Relaxed structures from a DFT study of As on N's site next to Li on Ga's site in GaN (P63mc)

They can include metastable forms and reference structures, such as a clean host or a free molecule. Learned potentials proposed many of the starting structures, and made any amorphous part.

A periodic cell (AsGa149LiN149), relaxed in HSEsol:
300
Lattice="15.8109 0 0 -7.9054 13.6926 0 0 0 15.4283" pbc="T T T"
Ga -0.005 1.793 0.001
Ga 3.168 1.798 0.002
Ga 12.664 1.857 0
Ga -1.573 4.546 0.004
Ga 1.603 4.46 0.011
Ga 7.901 4.584 -0.001
Ga -3.122 7.314 0.013
Ga 3.097 7.275 0.008
Ga 6.302 7.302 0.001
Ga 9.491 7.309 0.001
Ga -4.725 10.043 0.001
Ga -6.328 12.763 0
Ga -3.164 12.804 0.003
Ga 0.072 7.094 0.097
Ga -1.589 10.184 0.097
Li 2.192 10.629 0.438
N -0.005 1.806 1.94
N 3.16 1.809 1.941
N 6.315 1.837 1.938
N 9.485 1.84 1.932
N 12.649 1.826 1.937
N -1.582 4.55 1.942
N 4.735 4.563 1.936
N 7.901 4.573 1.938
N 11.069 4.571 1.937
N -3.155 7.3 1.949
N 3.146 7.29 1.945
N 6.313 7.302 1.936
N 9.484 7.304 1.938
N -4.742 10.034 1.936
N 4.705 10.031 1.92
N 7.89 10.034 1.931
N -6.33 12.766 1.938
N -3.163 12.778 1.942
N -0.007 12.798 1.943
N 3.146 12.785 1.923
N 6.311 12.768 1.935
N 1.582 4.53 1.95
N -0.004 7.243 2.015
N -1.586 10.05 1.993
N 1.583 10.059 2.118
Ga 1.578 0.899 2.573
Ga 4.745 0.912 2.575
Ga 7.902 0.928 2.564
Ga 11.06 0.917 2.564
Ga 14.221 0.902 2.571
Ga -0.005 3.631 2.578
Ga 3.167 3.632 2.579
Ga 12.643 3.647 2.574
Ga 6.321 3.659 2.57
Ga 9.484 3.661 2.568
Ga -1.594 6.365 2.608
Ga 1.59 6.351 2.609
Ga 4.733 6.387 2.57
Ga 7.9 6.396 2.571
Ga 11.066 6.393 2.572
Ga -3.166 9.122 2.591
Ga 0.027 9.119 2.578
Ga 3.126 9.113 2.608
Ga 6.303 9.127 2.562
Ga 9.479 9.129 2.568
Ga -4.743 11.862 2.572
Ga -1.573 11.89 2.597
Ga 1.556 11.879 2.619
Ga 4.718 11.868 2.562
Ga 7.895 11.86 2.569
N 1.579 0.905 4.512
N 4.743 0.911 4.512
N 7.901 0.927 4.506
N 11.066 0.92 4.503
N 14.225 0.907 4.509
N -0.004 3.639 4.515
N 3.165 3.641 4.515
N 12.644 3.65 4.511
N 6.323 3.656 4.509
N 9.484 3.659 4.508
N -1.594 6.375 4.537
N 1.586 6.371 4.536
N 4.744 6.383 4.508
N 7.902 6.395 4.51
N 11.062 6.392 4.51
N -3.171 9.126 4.522
N -0.017 9.11 4.534
N 3.176 9.11 4.547
N 6.32 9.129 4.5
N 9.482 9.13 4.507
N -4.746 11.864 4.51
N -1.584 11.872 4.527
N 4.737 11.864 4.5
N 7.901 11.863 4.507
N 1.576 11.894 4.554
Ga -0.004 1.814 5.144
Ga 3.161 1.817 5.146
Ga 6.322 1.832 5.141
Ga 9.484 1.832 5.137
Ga 12.646 1.825 5.14
Ga 4.743 4.561 5.145
Ga 7.903 4.568 5.141
Ga 11.065 4.567 5.143
Ga -0.004 7.291 5.147
Ga 6.319 7.304 5.14
Ga 9.483 7.305 5.143
Ga -4.75 10.041 5.146
Ga -1.583 10.039 5.145
Ga 1.576 10.041 5.116
Ga 4.744 10.041 5.145
Ga 7.9 10.038 5.141
Ga -6.329 12.773 5.143
Ga -3.168 12.78 5.147
Ga 3.166 12.791 5.144
Ga 6.318 12.774 5.139
Ga 1.58 4.544 5.15
Ga -1.585 4.55 5.151
Ga -3.17 7.3 5.152
Ga 3.167 7.289 5.155
Ga -0.008 12.8 5.151
N -0.001 1.818 7.082
N 3.161 1.82 7.083
N 6.32 1.832 7.08
N 9.486 1.833 7.076
N 12.651 1.829 7.078
N 1.581 4.548 7.084
N -1.581 4.555 7.085
N 4.742 4.563 7.083
N 7.904 4.569 7.081
N 11.068 4.568 7.082
N -3.167 7.303 7.086
N 0 7.291 7.086
N 3.166 7.291 7.084
N 6.322 7.305 7.081
N 9.485 7.305 7.083
N -4.748 10.041 7.084
N -1.587 10.045 7.083
N 1.583 10.046 7.069
N 4.752 10.046 7.079
N 7.904 10.039 7.081
N -6.326 12.774 7.082
N -3.169 12.781 7.083
N -0.011 12.797 7.08
N 3.176 12.793 7.076
N 6.325 12.777 7.078
Ga 1.58 0.907 7.714
Ga 4.744 0.913 7.715
Ga 7.904 0.925 7.713
Ga 11.068 0.922 7.71
Ga 14.227 0.909 7.711
Ga -0.002 3.642 7.716
Ga 3.165 3.644 7.715
Ga 6.324 3.654 7.715
Ga 9.486 3.657 7.713
Ga 12.646 3.651 7.715
Ga -1.587 6.383 7.703
Ga 1.586 6.376 7.7
Ga 4.745 6.387 7.717
Ga 7.904 6.393 7.714
Ga 11.065 6.392 7.718
Ga -3.166 9.128 7.71
Ga 0.001 9.127 7.687
Ga 3.169 9.125 7.681
Ga 6.323 9.129 7.718
Ga 9.485 9.129 7.718
Ga -4.745 11.866 7.718
Ga -1.583 11.873 7.705
Ga 1.582 11.884 7.673
Ga 4.744 11.868 7.713
Ga 7.903 11.864 7.714
N 7.905 0.929 9.648
N 11.069 0.93 9.645
N -1.59 6.382 9.637
N 1.593 6.372 9.633
N -3.163 9.128 9.649
N 0.006 9.127 9.629
N 3.18 9.119 9.614
N -1.579 11.877 9.64
N 1.584 11.907 9.599
N 1.582 0.907 9.653
N 4.747 0.913 9.653
N 14.229 0.91 9.65
N -0.001 3.644 9.653
N 3.167 3.644 9.652
N 6.324 3.658 9.654
N 9.487 3.663 9.652
N 12.649 3.657 9.653
N 4.745 6.389 9.656
N 7.905 6.397 9.654
N 11.069 6.396 9.658
N 6.324 9.13 9.66
N 9.488 9.132 9.66
N -4.741 11.865 9.658
N 4.743 11.865 9.652
N 7.905 11.865 9.655
Ga 0.006 7.279 10.225
Ga -1.58 10.051 10.244
Ga 1.61 10.078 10.173
Ga 0 1.819 10.284
Ga 3.164 1.819 10.283
Ga 6.325 1.832 10.286
Ga 9.486 1.837 10.282
Ga 12.651 1.832 10.281
Ga -1.578 4.563 10.284
Ga 1.584 4.552 10.279
Ga 4.742 4.565 10.287
Ga 7.905 4.57 10.285
Ga 11.069 4.57 10.286
Ga -3.156 7.305 10.285
Ga 3.157 7.303 10.27
Ga 6.322 7.303 10.286
Ga 9.487 7.305 10.288
Ga -4.738 10.04 10.291
Ga 4.735 10.04 10.282
Ga 7.904 10.041 10.289
Ga -6.324 12.775 10.286
Ga -3.158 12.781 10.284
Ga 0.005 12.793 10.269
Ga 3.163 12.796 10.268
Ga 6.322 12.778 10.284
N 1.634 10.122 12.067
N 0.001 1.813 12.223
N 3.164 1.813 12.221
N 6.323 1.838 12.223
N 9.486 1.845 12.219
N 12.659 1.841 12.217
N 1.584 4.542 12.215
N -1.571 4.568 12.225
N 4.737 4.571 12.227
N 7.903 4.576 12.224
N 11.073 4.578 12.226
N -3.144 7.311 12.231
N 0.014 7.27 12.151
N 3.144 7.308 12.215
N 6.316 7.305 12.226
N 9.491 7.306 12.229
N -4.725 10.035 12.237
N 4.721 10.037 12.237
N 7.901 10.035 12.232
N -1.562 10.052 12.19
N -6.322 12.768 12.227
N -3.155 12.776 12.223
N -0.001 12.801 12.2
N 3.177 12.813 12.197
N 6.322 12.774 12.224
Ga 0.079 9.141 12.6
Ga 11.071 0.937 12.842
Ga -1.557 6.398 12.847
Ga 3.099 9.147 12.812
Ga 6.307 9.129 12.847
Ga -1.558 11.876 12.845
Ga 4.726 11.876 12.841
Ga 1.583 0.903 12.855
Ga 4.751 0.912 12.852
Ga 7.908 0.924 12.858
Ga 14.226 0.91 12.852
Ga 0.002 3.638 12.854
Ga 3.166 3.637 12.853
Ga 6.322 3.662 12.856
Ga 9.488 3.668 12.855
Ga 12.655 3.663 12.852
Ga 1.577 6.364 12.85
Ga 4.726 6.4 12.853
Ga 7.903 6.399 12.856
Ga 11.079 6.402 12.859
Ga -3.123 9.137 12.855
Ga 9.492 9.131 12.856
Ga -4.733 11.866 12.857
Ga 1.592 11.902 12.858
Ga 7.902 11.864 12.855
N 1.612 12.039 14.739
N 1.582 0.893 14.796
N 4.749 0.918 14.791
N 14.22 0.899 14.793
N 7.896 0.963 14.795
N 11.088 1.001 14.779
N -0.006 3.613 14.797
N 3.187 3.604 14.79
N 6.318 3.68 14.795
N 9.488 3.691 14.793
N 12.655 3.675 14.791
N 1.619 6.233 14.788
N -1.553 6.382 14.798
N 4.712 6.415 14.796
N 7.898 6.414 14.796
N 11.091 6.421 14.801
N 2.82 9.11 14.769
N 6.255 9.133 14.792
N 9.488 9.137 14.798
N -3.071 9.153 14.808
N -4.735 11.864 14.798
N -1.576 11.928 14.788
N 4.711 11.871 14.788
N 7.894 11.859 14.794
As 0.666 9.234 14.853
Ga 6.32 1.849 15.426
Ga 9.481 1.861 15.418
Ga 4.731 4.573 15.425
Ga 11.075 4.586 15.427
Ga 7.883 10.039 15.425
Ga 4.69 10.062 15.425
Ga 0.044 12.81 15.419
Ga 6.31 12.77 15.426
Ga 3.156 12.886 15.393

A periodic cell (AsGa149LiN149, charge -1, net moment 1 μB), relaxed in HSEsol:
300
Lattice="15.8109 0 0 -7.9054 13.6926 0 0 0 15.4283" pbc="T T T"
Ga 3.16 1.825 0.001
Ga 12.65 1.825 0.001
Ga -1.606 4.511 -0.001
Ga 1.604 4.511 -0.002
Ga -0.001 7.075 0.025
Ga -4.802 10.047 -0.002
Ga 4.801 10.047 -0.002
Ga 7.905 10.044 0.001
Ga -1.779 10.156 0.025
Ga 1.778 10.156 0.025
Ga -3.197 12.827 -0.001
Ga 3.196 12.827 -0.001
N -0.001 1.821 1.939
N 3.159 1.824 1.942
N 6.322 1.827 1.938
N 9.487 1.827 1.938
N 12.651 1.824 1.942
N -1.585 4.551 1.943
N 1.584 4.551 1.943
N 4.743 4.562 1.938
N 7.905 4.564 1.939
N 11.066 4.562 1.938
N -3.164 7.302 1.939
N 3.163 7.302 1.939
N 6.326 7.303 1.938
N 9.484 7.303 1.938
N -4.757 10.045 1.943
N 4.756 10.045 1.943
N 7.905 10.044 1.942
N -6.329 12.782 1.939
N -3.173 12.789 1.943
N -0.001 12.781 1.939
N 3.172 12.789 1.943
N 6.327 12.782 1.939
N -0.001 7.27 1.952
N -1.61 10.058 1.952
N 1.609 10.058 1.952
Ga -0.001 9.129 2.515
Ga 1.579 0.912 2.573
Ga 4.741 0.919 2.575
Ga 7.905 0.916 2.565
Ga 11.068 0.919 2.575
Ga 14.23 0.912 2.573
Ga -0.001 3.645 2.572
Ga 3.166 3.647 2.575
Ga 12.644 3.647 2.575
Ga 6.324 3.652 2.57
Ga 9.485 3.652 2.57
Ga -1.594 6.377 2.577
Ga 1.593 6.377 2.577
Ga 4.745 6.389 2.565
Ga 7.905 6.389 2.57
Ga 11.065 6.389 2.565
Ga -3.18 9.124 2.577
Ga 3.179 9.124 2.577
Ga 6.329 9.127 2.575
Ga 9.48 9.127 2.575
Ga -4.749 11.87 2.572
Ga -1.587 11.884 2.577
Ga 1.585 11.884 2.577
Ga 4.748 11.87 2.572
Ga 7.905 11.868 2.573
N 1.58 0.913 4.512
N 4.743 0.916 4.512
N 7.905 0.917 4.505
N 11.067 0.916 4.512
N 14.229 0.913 4.512
N -0.001 3.648 4.51
N 3.164 3.65 4.512
N 6.324 3.652 4.51
N 9.485 3.652 4.51
N 12.646 3.65 4.512
N -1.585 6.387 4.512
N 1.583 6.387 4.512
N 4.746 6.388 4.505
N 7.905 6.389 4.51
N 11.064 6.388 4.505
N -3.167 9.128 4.512
N -0.001 9.129 4.473
N 3.166 9.128 4.512
N 6.326 9.127 4.512
N 9.484 9.127 4.512
N -4.747 11.869 4.51
N -1.583 11.871 4.512
N 1.582 11.871 4.512
N 4.745 11.869 4.51
N 7.905 11.867 4.512
Ga -0.001 1.825 5.145
Ga 3.161 1.826 5.145
Ga 6.325 1.827 5.143
Ga 9.485 1.827 5.143
Ga 12.648 1.826 5.145
Ga -1.582 4.561 5.142
Ga 1.58 4.561 5.142
Ga 4.744 4.565 5.143
Ga 7.905 4.564 5.143
Ga 11.066 4.565 5.143
Ga -3.167 7.3 5.139
Ga -0.001 7.309 5.132
Ga 3.166 7.3 5.139
Ga 6.324 7.301 5.143
Ga 9.486 7.301 5.143
Ga -4.747 10.043 5.142
Ga -1.576 10.038 5.132
Ga 1.575 10.038 5.132
Ga 4.746 10.043 5.142
Ga 7.905 10.041 5.145
Ga -6.326 12.78 5.145
Ga -3.166 12.782 5.142
Ga -0.001 12.785 5.139
Ga 3.165 12.782 5.142
Ga 6.324 12.78 5.145
N -0.001 1.825 7.082
N 3.161 1.826 7.082
N 6.324 1.827 7.08
N 9.485 1.827 7.08
N 12.648 1.826 7.082
N -1.582 4.56 7.076
N 1.58 4.56 7.076
N 4.744 4.564 7.08
N 7.905 4.564 7.081
N 11.066 4.564 7.08
N -3.167 7.3 7.07
N -0.001 7.307 7.073
N 3.166 7.3 7.07
N 6.324 7.302 7.08
N 9.486 7.302 7.08
N -4.748 10.044 7.076
N -1.578 10.039 7.073
N 1.577 10.039 7.073
N 4.746 10.044 7.076
N 7.905 10.042 7.082
N -6.326 12.78 7.082
N -3.167 12.782 7.076
N -0.001 12.785 7.07
N 3.165 12.782 7.076
N 6.324 12.78 7.082
Ga 1.58 0.913 7.716
Ga 4.743 0.913 7.715
Ga 7.905 0.912 7.717
Ga 11.067 0.913 7.715
Ga 14.229 0.913 7.716
Ga -0.001 3.652 7.716
Ga 3.161 3.652 7.715
Ga 6.323 3.651 7.716
Ga 9.486 3.651 7.716
Ga 12.648 3.652 7.715
Ga -1.585 6.389 7.702
Ga 1.584 6.389 7.702
Ga 4.742 6.39 7.717
Ga 7.905 6.39 7.716
Ga 11.068 6.39 7.717
Ga -3.165 9.126 7.702
Ga -0.001 9.129 7.735
Ga 3.164 9.126 7.702
Ga 6.323 9.128 7.715
Ga 9.486 9.128 7.715
Ga -4.743 11.867 7.716
Ga -1.581 11.87 7.702
Ga 1.58 11.87 7.702
Ga 4.742 11.867 7.716
Ga 7.905 11.867 7.716
N 4.742 0.917 9.649
N 11.067 0.917 9.649
N 3.164 3.649 9.649
N 12.645 3.649 9.649
N -1.597 6.379 9.627
N 1.596 6.379 9.627
N -3.18 9.121 9.627
N 3.179 9.121 9.627
N 6.327 9.127 9.649
N 9.483 9.127 9.649
N -1.584 11.886 9.627
N 1.582 11.886 9.627
N 1.58 0.913 9.652
N 7.905 0.915 9.653
N 14.23 0.913 9.652
N -0.001 3.651 9.651
N 6.324 3.652 9.652
N 9.485 3.652 9.652
N 4.745 6.389 9.653
N 7.905 6.389 9.652
N 11.065 6.389 9.653
N -0.001 9.129 9.679
N -4.744 11.867 9.651
N 4.743 11.867 9.651
N 7.905 11.868 9.652
Ga -0.001 1.827 10.287
Ga 3.162 1.826 10.285
Ga 6.324 1.825 10.286
Ga 9.486 1.825 10.286
Ga 12.647 1.826 10.285
Ga -1.584 4.565 10.29
Ga 1.583 4.565 10.29
Ga 4.742 4.565 10.286
Ga 7.905 4.564 10.285
Ga 11.067 4.565 10.286
Ga -3.159 7.305 10.287
Ga -0.001 7.26 10.276
Ga 3.158 7.305 10.287
Ga 6.323 7.303 10.286
Ga 9.487 7.303 10.286
Ga -4.745 10.039 10.29
Ga 4.744 10.039 10.29
Ga 7.905 10.041 10.285
Ga -1.619 10.063 10.276
Ga 1.617 10.063 10.276
Ga -6.324 12.779 10.287
Ga -3.161 12.782 10.29
Ga -0.001 12.775 10.287
Ga 3.16 12.782 10.29
Ga 6.322 12.779 10.287
Li -0.001 9.129 12.092
N -0.001 1.823 12.224
N 3.161 1.825 12.22
N 6.325 1.83 12.225
N 9.484 1.83 12.225
N 12.649 1.825 12.22
N -1.596 4.541 12.222
N 1.595 4.541 12.222
N 4.747 4.564 12.225
N 7.905 4.564 12.223
N 11.063 4.564 12.225
N -0.001 7.181 12.165
N -3.166 7.301 12.225
N 3.165 7.301 12.225
N 6.326 7.3 12.225
N 9.483 7.3 12.225
N -4.771 10.041 12.222
N 4.769 10.041 12.222
N 7.905 10.042 12.22
N -1.687 10.102 12.165
N 1.686 10.102 12.165
N -6.328 12.782 12.224
N -3.176 12.804 12.222
N -0.001 12.783 12.225
N 3.174 12.804 12.222
N 6.327 12.782 12.224
Ga -0.001 3.656 12.848
Ga -1.563 6.394 12.843
Ga 1.561 6.394 12.843
Ga -3.15 9.143 12.843
Ga 3.149 9.143 12.843
Ga -1.588 11.849 12.843
Ga 1.587 11.849 12.843
Ga -4.74 11.865 12.848
Ga 4.739 11.865 12.848
Ga 1.582 0.914 12.852
Ga 4.74 0.919 12.852
Ga 7.905 0.907 12.855
Ga 11.069 0.919 12.852
Ga 14.228 0.914 12.852
Ga 3.165 3.647 12.852
Ga 12.644 3.647 12.852
Ga 6.325 3.652 12.855
Ga 9.484 3.652 12.855
Ga 4.737 6.393 12.855
Ga 7.905 6.388 12.855
Ga 11.073 6.393 12.855
Ga 6.33 9.128 12.852
Ga 9.48 9.128 12.852
Ga 7.905 11.866 12.852
As -0.001 9.129 14.457
N 1.58 0.913 14.795
N 4.734 0.942 14.793
N 7.905 0.921 14.797
N 11.076 0.942 14.793
N 14.229 0.913 14.795
N -0.001 3.635 14.796
N 3.182 3.63 14.793
N 12.627 3.63 14.793
N 6.328 3.654 14.796
N 9.482 3.654 14.796
N -1.631 6.305 14.796
N 1.629 6.305 14.796
N 4.75 6.386 14.797
N 7.905 6.385 14.796
N 11.06 6.386 14.797
N -3.261 9.129 14.796
N 3.26 9.129 14.796
N 6.353 9.122 14.793
N 9.457 9.122 14.793
N -4.758 11.875 14.796
N 4.757 11.875 14.796
N 7.905 11.867 14.795
N -1.631 11.952 14.796
N 1.63 11.952 14.796
Ga -0.001 1.817 15.425
Ga 6.324 1.83 15.424
Ga 9.485 1.83 15.424
Ga 4.746 4.563 15.424
Ga 7.905 4.564 15.426
Ga 11.063 4.563 15.424
Ga -3.163 7.303 15.419
Ga 3.162 7.303 15.419
Ga 6.327 7.3 15.424
Ga 9.483 7.3 15.424
Ga -6.332 12.784 15.425
Ga -0.001 12.78 15.419
Ga 6.331 12.784 15.425

A periodic cell (AsGa149LiN149, charge -2), relaxed in HSEsol:
300
Lattice="15.8109 0 0 -7.9054 13.6926 0 0 0 15.4283" pbc="T T T"
Ga 3.159 1.825 0
Ga 12.649 1.825 0
Ga 7.904 10.043 0
Ga -0.001 7.137 0.052
Ga -1.726 10.125 0.052
Ga 1.724 10.125 0.052
N -0.001 1.821 1.939
N 3.158 1.824 1.943
N 6.321 1.829 1.938
N 9.487 1.829 1.938
N 12.65 1.824 1.943
N -1.587 4.548 1.943
N 1.585 4.548 1.943
N 4.743 4.562 1.938
N 7.904 4.564 1.94
N 11.065 4.562 1.938
N -3.165 7.302 1.939
N 3.162 7.302 1.939
N 6.326 7.303 1.938
N 9.482 7.303 1.938
N -4.761 10.046 1.943
N 4.759 10.046 1.943
N 7.904 10.045 1.942
N -6.33 12.783 1.939
N -3.176 12.792 1.943
N -0.001 12.782 1.939
N 3.173 12.792 1.943
N 6.327 12.783 1.939
N -0.001 7.255 1.99
N -1.624 10.065 1.99
N 1.621 10.065 1.99
Ga -0.001 9.129 2.501
Ga 1.578 0.912 2.572
Ga 4.74 0.918 2.572
Ga 7.904 0.914 2.561
Ga 11.068 0.918 2.572
Ga 14.23 0.912 2.572
Ga -0.001 3.647 2.568
Ga 3.164 3.647 2.572
Ga 12.644 3.647 2.572
Ga 6.323 3.652 2.569
Ga 9.485 3.652 2.569
Ga -1.595 6.375 2.581
Ga 1.593 6.375 2.581
Ga 4.743 6.39 2.561
Ga 7.904 6.39 2.569
Ga 11.066 6.39 2.561
Ga -3.183 9.125 2.581
Ga 3.181 9.125 2.581
Ga 6.329 9.128 2.572
Ga 9.48 9.128 2.572
Ga -4.749 11.869 2.568
Ga -1.589 11.886 2.581
Ga 1.587 11.886 2.581
Ga 4.746 11.87 2.568
Ga 7.904 11.869 2.572
N 1.579 0.913 4.512
N 4.742 0.918 4.511
N 7.904 0.921 4.502
N 11.067 0.918 4.511
N 14.229 0.913 4.512
N -0.001 3.647 4.508
N 3.165 3.649 4.511
N 12.643 3.649 4.511
N 6.324 3.652 4.51
N 9.484 3.652 4.51
N -1.591 6.382 4.517
N 1.588 6.382 4.517
N 4.749 6.386 4.502
N 7.904 6.389 4.51
N 11.059 6.386 4.502
N -3.175 9.125 4.517
N -0.001 9.129 4.472
N 3.172 9.125 4.517
N 6.327 9.127 4.511
N 9.481 9.127 4.511
N -4.749 11.87 4.508
N -1.585 11.879 4.517
N 1.583 11.879 4.517
N 4.746 11.87 4.508
N 7.904 11.867 4.512
Ga -0.001 1.825 5.146
Ga 3.161 1.826 5.146
Ga 6.324 1.827 5.143
Ga 9.484 1.827 5.143
Ga 12.647 1.826 5.146
Ga -1.583 4.559 5.141
Ga 1.58 4.559 5.141
Ga 4.743 4.565 5.143
Ga 7.904 4.564 5.143
Ga 11.065 4.565 5.143
Ga -3.171 7.299 5.136
Ga -0.001 7.309 5.12
Ga 3.168 7.299 5.136
Ga 6.323 7.302 5.143
Ga 9.485 7.302 5.143
Ga -4.75 10.044 5.141
Ga -1.577 10.038 5.12
Ga 1.575 10.038 5.12
Ga 4.747 10.044 5.141
Ga 7.904 10.041 5.146
Ga -6.326 12.78 5.146
Ga -3.168 12.783 5.141
Ga -0.001 12.789 5.136
Ga 3.166 12.783 5.141
Ga 6.323 12.78 5.146
N -0.001 1.825 7.083
N 3.16 1.826 7.082
N 6.323 1.827 7.08
N 9.485 1.827 7.08
N 12.648 1.826 7.082
N -1.583 4.555 7.072
N 1.58 4.555 7.072
N 4.743 4.564 7.08
N 7.904 4.564 7.082
N 11.065 4.564 7.08
N -3.173 7.297 7.062
N -0.001 7.302 7.059
N 3.17 7.297 7.062
N 6.324 7.302 7.08
N 9.484 7.302 7.08
N -4.753 10.046 7.072
N -1.583 10.042 7.059
N 1.58 10.042 7.059
N 4.75 10.046 7.072
N 7.904 10.042 7.082
N -6.327 12.781 7.083
N -3.172 12.785 7.072
N -0.001 12.791 7.062
N 3.169 12.785 7.072
N 6.324 12.781 7.083
Ga 1.58 0.913 7.718
Ga 4.742 0.912 7.718
Ga 7.904 0.912 7.719
Ga 11.066 0.912 7.718
Ga 14.228 0.913 7.718
Ga -0.001 3.653 7.718
Ga 3.16 3.652 7.718
Ga 6.322 3.651 7.717
Ga 9.486 3.651 7.717
Ga 12.648 3.652 7.718
Ga -1.588 6.388 7.69
Ga 1.585 6.388 7.69
Ga 4.741 6.391 7.719
Ga 7.904 6.391 7.717
Ga 11.067 6.391 7.719
Ga -3.168 9.125 7.69
Ga -0.001 9.129 7.713
Ga 3.165 9.125 7.69
Ga 6.322 9.129 7.718
Ga 9.486 9.129 7.718
Ga -4.743 11.866 7.718
Ga -1.581 11.872 7.69
Ga 1.579 11.872 7.69
Ga 4.741 11.866 7.718
Ga 7.904 11.867 7.718
N -1.606 6.377 9.607
N 1.603 6.377 9.607
N -3.187 9.115 9.607
N -0.001 9.129 9.641
N 3.184 9.115 9.607
N -1.582 11.894 9.607
N 1.58 11.894 9.607
N 1.579 0.913 9.653
N 4.741 0.916 9.651
N 7.904 0.917 9.653
N 11.067 0.916 9.651
N 14.229 0.913 9.653
N 3.163 3.649 9.651
N 12.645 3.649 9.651
N -0.001 3.653 9.652
N 6.323 3.652 9.653
N 9.485 3.652 9.653
N 4.746 6.388 9.653
N 7.904 6.39 9.653
N 11.063 6.388 9.653
N 6.326 9.128 9.651
N 9.482 9.128 9.651
N -4.743 11.866 9.652
N 4.741 11.866 9.652
N 7.904 11.868 9.653
Ga -0.001 1.83 10.289
Ga 3.162 1.827 10.288
Ga 6.323 1.824 10.289
Ga 9.485 1.824 10.289
Ga 12.646 1.827 10.288
Ga -1.584 4.574 10.293
Ga 1.581 4.574 10.293
Ga 4.74 4.566 10.289
Ga 7.904 4.564 10.287
Ga 11.068 4.566 10.289
Ga -3.155 7.308 10.284
Ga -0.001 7.264 10.251
Ga 3.152 7.308 10.284
Ga 6.321 7.304 10.289
Ga 9.487 7.304 10.289
Ga -4.737 10.036 10.293
Ga 4.734 10.036 10.293
Ga 7.904 10.04 10.288
Ga -1.616 10.061 10.251
Ga 1.613 10.061 10.251
Ga -6.322 12.778 10.289
Ga -3.155 12.776 10.293
Ga -0.001 12.77 10.284
Ga 3.152 12.776 10.293
Ga 6.319 12.778 10.289
N -0.001 7.136 12.103
N -1.726 10.125 12.103
N 1.724 10.125 12.103
N -0.001 1.823 12.225
N 3.161 1.826 12.222
N 6.325 1.83 12.226
N 9.483 1.83 12.226
N 12.647 1.826 12.222
N -1.601 4.54 12.224
N 1.598 4.54 12.224
N 4.747 4.564 12.226
N 7.904 4.564 12.224
N 11.061 4.564 12.226
N -3.164 7.303 12.222
N 3.161 7.303 12.222
N 6.326 7.299 12.226
N 9.483 7.299 12.226
Li -0.001 9.129 12.202
N -4.775 10.038 12.224
N 4.772 10.038 12.224
N 7.904 10.042 12.222
N -6.328 12.781 12.225
N -3.176 12.808 12.224
N -0.001 12.781 12.222
N 3.173 12.808 12.224
N 6.326 12.781 12.225
Ga -0.001 3.662 12.846
Ga -1.547 6.407 12.842
Ga 1.544 6.407 12.842
Ga -3.131 9.151 12.842
Ga 3.128 9.151 12.842
Ga -1.585 11.828 12.842
Ga 1.583 11.828 12.842
Ga -4.736 11.862 12.846
Ga 4.733 11.862 12.846
Ga 1.581 0.914 12.852
Ga 4.741 0.917 12.854
Ga 7.904 0.898 12.855
Ga 11.068 0.917 12.854
Ga 14.227 0.914 12.852
Ga 3.163 3.649 12.854
Ga 12.645 3.649 12.854
Ga 6.324 3.652 12.856
Ga 9.484 3.652 12.856
Ga 4.729 6.397 12.855
Ga 7.904 6.389 12.856
Ga 11.079 6.397 12.855
Ga 6.327 9.128 12.854
Ga 9.481 9.128 12.854
Ga 7.904 11.865 12.852
As -0.001 9.129 14.439
N 1.579 0.913 14.795
N 4.733 0.94 14.795
N 7.904 0.918 14.798
N 11.075 0.94 14.795
N 14.229 0.913 14.795
N -0.001 3.634 14.795
N 3.18 3.63 14.795
N 12.629 3.63 14.795
N 6.327 3.654 14.797
N 9.482 3.654 14.797
N -1.622 6.311 14.798
N 1.619 6.311 14.798
N 4.746 6.388 14.798
N 7.904 6.386 14.797
N 11.062 6.388 14.798
N -3.252 9.134 14.798
N 3.249 9.134 14.798
N 6.351 9.123 14.795
N 9.457 9.123 14.795
N -4.76 11.876 14.795
N -1.632 11.941 14.798
N 1.629 11.941 14.798
N 4.757 11.876 14.795
N 7.904 11.868 14.795
Ga -0.001 1.82 15.423
Ga 6.324 1.826 15.422
Ga 9.484 1.826 15.422
Ga -1.601 4.523 15.423
Ga 1.599 4.523 15.423
Ga 4.743 4.565 15.422
Ga 7.904 4.564 15.425
Ga 11.065 4.565 15.422
Ga -3.151 7.31 15.413
Ga 3.149 7.31 15.413
Ga 6.323 7.302 15.422
Ga 9.485 7.302 15.422
Ga -4.79 10.046 15.423
Ga 4.787 10.046 15.423
Ga -6.331 12.783 15.423
Ga -3.19 12.817 15.423
Ga -0.001 12.766 15.413
Ga 3.187 12.817 15.423
Ga 6.328 12.783 15.423
